Computed values

According to r2SCAN+rVV10, Zr on Al's site in Al4Sb3As in P-43m (an ordered alloy) has a Bader charge of the Zr atom in charge state +1 of 1.65 e. According to r2SCAN+rVV10, the added Zr atom (originally bonded to 6 F) carrying 4 I (the surface has 4 F fewer) on (100) surface of β-ZrF<sub>4</sub> with one ZrF<sub>4</sub> unit added (1.54 nm² cell) has an atomic charge of Zr from Bader analysis of 2.29 e, a Q<sub>Bader</sub>(ligands, total) of -1.95 e, an outward displacement Δz of the zirconium atom of 0.67 Å, a shortest bond length between the Zr atom and the surface of 2.27 Å and a remaining back-bond count of the Zr atom to the surface of 1. At the r2SCAN+rVV10 level, a top Zr atom (originally bonded to 6 F) carrying 2 NMe2 (the surface has 2 F fewer) on amorphous-phase ZrF<sub>4</sub> (1.39 nm² cell) (remark: a state may be metastable; one site of one small amorphous model) shows an atomic charge of Zr from Bader analysis of 2.66 e, a Q<sub>Bader</sub>(ligands, total) of -0.89 e, an outward displacement Δz of the zirconium atom of -0.08 Å, a shortest bond length between the Zr atom and the surface of 2.08 Å and a remaining back-bond count of the Zr atom to the surface of 5. At the r2SCAN+rVV10 level, a top Zr atom (originally bonded to 6 F; already out on the surface, 6.4 Å from its lattice site) carrying 1 CH3COO (the surface has 1 F fewer) on fluorine-terminated m-ZrO<sub>2</sub>(-111) with a F surface density of 18.0 nm⁻² (in a rebuilt form of the surface, 1.33 nm² cell) (remark: the surface has many rebuilt forms, and lower ones may exist; the surface is metastable, as it has a lower form) shows an atomic charge of Zr from Bader analysis of 2.83 e, a Q<sub>Bader</sub>(ligands, total) of -0.64 e, an outward displacement Δz of the zirconium atom of -0.36 Å, a shortest bond length between the Zr atom and the surface of 2.13 Å and a remaining back-bond count of the Zr atom to the surface of 3.